DFT results

When ScInN2 (P4/mmm) is calculated with SCAN (remark: doubtful), the hole effective mass (harmonic mean over directions) is 0.525 m_e.
We ran PBE+D3(BJ) on beta-gallium selenide and found that its hole effective mass (harmonic mean over directions) is 0.215 m_e. As measured, it has a hole mass of 0.2 m_e (hexagonal, along c).
We ran r2SCAN on TaSbO5 (I4mm) (at 4 GPa) (remark: doubtful) and found that its hole effective mass (harmonic mean over directions) is 1.440 m_e.
We ran r2SCAN+rVV10 on cubic STO (ε_[110] = +2%, uniaxial) and found that its hole effective mass (harmonic mean over directions) is 1.171 m_e, its energy relative to the unstrained structure is 4.413 meV per atom and its uniaxial stress σ (positive in tension) is 5.929 GPa.
When Zn2GeSiN4 (Pc) (+1% biaxial strain in the (100) plane) is calculated with PBE, the hole effective mass (harmonic mean over directions) is 0.706 m_e, the energy relative to the unstrained structure is 2.381 meV per atom and the ⟨σ∥⟩ (tension positive) is 3.872 GPa.
When Sr2SnTiO6 (Fm-3m) (at 15 GPa) is calculated with PBE, the hole effective mass (harmonic mean over directions) is 1.079 m_e.
We ran PBE+D3(BJ) on AlCl3 (C2/m) and found that its hole effective mass (harmonic mean over directions) is 1.585 m_e.
When Sr3Zr2TiO9 (Cmmm) (+0.75% shear strain between [010] and [100]) is calculated with AM05 (remark: doubtful: the cell may not be fully relaxed), the hole effective mass (harmonic mean over directions) is 1.374 m_e.